DFT results

DFT (r2SCAN) predicts that interstitial H near the Al2O3/InAs(001) interface, the InAs being In-terminated (7.1 Å into the InAs from interface 1, the upper cation-terminated (001) face of InAs against Al2O3, bonded to 1 As at charge +1, bonded to 1 In at charge -1) (remark: one site in one model; one charge is only metastable; its depth differs with its charge; the same calculation in HSE06 missed its lab check) has a transition level above valence band of InAs (+1/-1) of 0.68 eV and a transition level above valence band of InAs (0/-1) of 0.27 eV.
TASK predicts that As substituting for In near the interface of HfO2 with In-terminated InAs(001) (0.9 Å into the InAs from interface 2, the lower cation-terminated (001) face of InAs against HfO2, at a site bonded to 2 As + 2 O) (remark: one site in one model; one charge is only metastable; the same calculation in HSE06 missed its lab check) has a transition level above valence band of InAs (+2/+1) of 0.65 eV.